α-cristobalite SiO2(101) with 4.9 Cl per nm², etch step (*O)SiCl3 + Cl2(g) → *OCl + SiCl4(g) (Cl2 breaking the last Si-O back bond; once the site has reacted with 2 HCl), 1.63 nm² cell by RPBE//r2SCAN+rVV10 (remark: r2SCAN+rVV10 missed its lab check on barriers; a lower path may exist) → ΔE‡ relative to the adsorbed reactants 2.63 eV, E_TS (relative to separated reactants) 2.75 eV, backward barrier from the surface-bound products 2.04 eV, max(E_later − E_earlier) over all pairs of states on the reaction pathway, desorption included 2.75 eV
otherwise clean Si(001)-2×1 with rebonded SB steps, reaction BH2* → BH* + H* (decomposition of an adsorbed fragment; the group's H moves to a surface Si atom that is three or more bonds from its site, and its B atom bonds to a surface Si atom that is two bonds from its site) at two neighbouring rebonded atoms at a step's foot (Si-BH2 and Si-H), 4.73 nm² cell by HSE06-D3(BJ)//r2SCAN+rVV10 (remark: r2SCAN+rVV10 missed its lab check on barriers; a bare dimer is flat rather than buckled in some state; a spin crossing wasn't calculated; its electronic state is in doubt; the steps were kept buckled, though a level form with spins is lower in some methods; the surface rearranged as it relaxed) → ΔE‡ 2.02 eV, barrier for the reverse reaction 2.69 eV